Calculated properties

PBEsol gives a (001)-oriented monoclinic VPd2NiGe2 surface (P21/m) (t_film = 21.6 Å) an average nearest-neighbor distance ⟨dNN⟩ of 2.452 Å, a geometric slab thickness excluding atomic radii of 20.96 Å and a min. internuclear distance of 2.354 Å.
HSE06 gives a (100)-oriented tetragonal ScHfTi2Sb2 surface (I4mm) (t_film = 7.9 Å) a density of states within about 0.2 eV of the Fermi energy of 0.759 states/eV per atom.